Computed values

## Sr2Au3Zn4Ga (space group P-4m2)
r²SCAN results
ρλ product along the least favorable axis: 32.2 ×10⁻¹⁶ Ω m²

## Y3Mg3CuSn2 (space group P-62m)
r²SCAN results
ρλ product along the least favorable axis: 80.3 ×10⁻¹⁶ Ω m²

## SrMgAu4Al2 (space group R-3m)
r²SCAN results
ρλ product along the least favorable axis: 28.6 ×10⁻¹⁶ Ω m²

## SrNiPtGa2 (space group P4/nmm)
r²SCAN results
ρλ product along the least favorable axis: 30.8 ×10⁻¹⁶ Ω m²

## Rh2GaSn (space group P4/mmm)
r²SCAN results
ρλ product along the least favorable axis: 21.9 ×10⁻¹⁶ Ω m²

## CuInS2 (space group P3m1)
r²SCAN results
ρλ product along the least favorable axis: 335 ×10⁻¹⁶ Ω m²

## Y3ZnAl3Sn2 (space group P-62m)
r²SCAN results
ρλ product along the least favorable axis: 25.5 ×10⁻¹⁶ Ω m²

## VMnB4 (space group P6/mmm)
r²SCAN results
ρλ product along the least favorable axis: 12.2 ×10⁻¹⁶ Ω m²
transport spin polarisation: -41 %

## BaZnIn2Ge (space group Imm2)
r²SCAN results
ρλ product along the least favorable axis: 43.0 ×10⁻¹⁶ Ω m²

## Nb5Te8 (space group C2/m)
r2SCAN+rVV10 results
ρλ product along the least favorable axis: 97.4 ×10⁻¹⁶ Ω m²
transport spin polarisation: 1 %

## HfZr7 (space group Immm)
r²SCAN results
ρλ product along the least favorable axis: 19.1 ×10⁻¹⁶ Ω m²

## Sc2Pt4InSi (space group Amm2)
r²SCAN results
ρλ product along the least favorable axis: 57.1 ×10⁻¹⁶ Ω m²